1. P at the Σ5 (001) twist grain boundary in fcc Ir, substituting on the most open Ir site, one solute atom per 0.74 nm²: DFT (r2SCAN) (remark: this method missed its lab check) segregation energy ΔE_seg from a bulk Ir substitutional site (negative if bound) -0.79 eV
2. S at the Ir/TiN coincidence phase boundary with (111) planes facing each other and Ti-terminated TiN, one solute atom per 1.02 nm², matched at 16:13 surface cells, rotated by 13.9°, TiN strained by 0.8% and 0.8%: DFT (PBEsol) (remark: not checked against measurements; an idealized interface, with no sites tried inside the TiN) E_seg at the most favorable segregation site, relative to a substitutional site in bulk Ir (negative if bound) -1.01 eV